DFT results

monoclinic ordered GaAs₀.₈₇₅Sb₀.₁₂₅ in #6
functional: evGW@r2SCAN
theoretical widest gap near the Fermi level: 1.068 eV
theoretical gap between filled and empty levels: 1.068 eV

rhombohedral CdAt₂ in #166, sheet, 2 layers
functional: rVV10
ionization potential: 5.85 eV

rhombohedral ordered ScTe₀.₅Se₀.₅(112̄0) surface in #166, 13.8 Å film
functional: GAM
theoretical band gap: 0.00 eV

monoclinic Fe₅Sn in #10
functional: r²SCAN
density of states within about 0.4 eV of the Fermi level: 0.595 states/eV per atom
spin polarisation near the Fermi level: -44.08 %
largest spin moment on one atom: 2.733 μB